First-principles data

Within r2SCAN+rVV10, RbAgI3 [Cmc2_1] is found to have a formation energy of -0.73 eV atom⁻¹.
RbBa2OsO6 [P2_1/c] was studied in r2SCAN, where its formation energy equals -2.08 eV atom⁻¹.